At the GW (G₀W₀@HSE06) level, GeH4 in C2/c shows an onset of strong absorption (10 per μm) of 5.218 eV, a reflectance at 589 nm of 10.22 %, a refractive index at 589 nm of 1.940, an extinction coefficient at 589 nm of 0.000, a refractive index at 193 nm of 1.827 and an extinction coefficient at 193 nm of 1.284.
According to GW (G₀W₀@PBE), Ge1 In4 O14 Si3 in R-3m, rhombohedral has an onset of strong absorption (10 per μm) of 5.328 eV, a reflectance at 589 nm of 9.663 %, a refractive index at 589 nm of 1.902, an extinction coefficient at 589 nm of 0.000, a refractive index at 193 nm of 2.129 and an extinction coefficient at 193 nm of 0.279.
At the r2SCAN level, Mg1 Te1 in Fm-3m, cubic (+0.5% uniaxial strain parallel to [001]) shows an onset of strong absorption (10 per μm) of 2.991 eV, a reflectance at 589 nm of 26.15 %, a refractive index at 589 nm of 3.093, an extinction coefficient at 589 nm of 0.000, a refractive index at 193 nm of 1.693 and an extinction coefficient at 193 nm of 2.774.
At the rev-vdW-DF2 level, Cd1 Mg1 O4 Pb2 in Pmm2, orthorhombic (keeping the MgCdSn2O4 lattice) shows an onset of strong absorption (10 per μm) of 1.472 eV, a reflectance at 589 nm of 31.23 %, a refractive index at 589 nm of 2.623, an extinction coefficient at 589 nm of 1.460, a refractive index at 193 nm of 1.535 and an extinction coefficient at 193 nm of 1.254.